G₀W₀@r2SCAN gives IrP3H3 [C2/m] (start: r²SCAN) a lowest direct Eg^QP (G0W0 from r2SCAN) of 2.78 eV and an Eg,dir − Eg (G0W0 on r2SCAN) of 0.44 eV.